DFT results

When scandium-doped ZrO<sub>2</sub> in the polar Pca2_1 phase, Sc on 6.25% of cation sites with compensating V_O on 1.56% of O sites ((001) film, +3% biaxial strain, one Zr<sub>30</sub>Sc<sub>2</sub>O<sub>63</sub> SQS, lowest-barrier unconstrained switching path found, 32 f.u.) is calculated with r²SCAN+rVV10, the transition-state cell volume normalised by the number of cation sites is 35.51 Å3 and the calculated energy gap (at the transition state) is 4.0 eV.
We ran rev-vdW-DF2 on the reaction BOC(CH3)(CHC(CH3)(O))* → acac* + B* on Mo(321) (acac: acetylacetonate) (remark: not checked against measurements) and found that its reaction energy with each species adsorbed separately is -0.17 eV.
When CH<sub>3</sub>C(CH<sub>2</sub>)NH<sub>2</sub>_ads → CH<sub>3</sub>C(CH<sub>2</sub>)NH_ads + H_ads on silicon-terminated NiSi<sub>2</sub>(111) is calculated with harmonic transition-state theory on r²SCAN+rVV10//rev-vdW-DF2 (remark: the same calculation in rev-vdW-DF2 missed its lab check on barriers), the log10(k<sub>f</sub>/s⁻¹) at 200 °C is 7.6, the log10(k<sub>f</sub>/s⁻¹) at 300 °C is 8.4, the log10(k<sub>f</sub>/s⁻¹) at 400 °C is 9.0, the log₁₀(k_−1/s⁻¹), reverse step, per site with θ = 1 for each reacting adsorbate, T = 300 °C is 4.8 and the log10 γ at 300 °C, γ = reaction probability per gas-surface collision is 0.0.
When the reaction SiH2Cl* → SiHCl* + H* on Ru(0001) is calculated with harmonic transition-state theory on r²SCAN+rVV10//rev-vdW-DF2 (remark: the same calculation in rev-vdW-DF2 missed its lab check on barriers), the log10(k<sub>f</sub>/s⁻¹) at 200 °C is 10.1, the log10(k<sub>f</sub>/s⁻¹) at 300 °C is 10.6, the log10(k<sub>f</sub>/s⁻¹) at 400 °C is 11.0 and the log₁₀(k_−1/s⁻¹), reverse step, per site with θ = 1 for each reacting adsorbate, T = 300 °C is 9.0.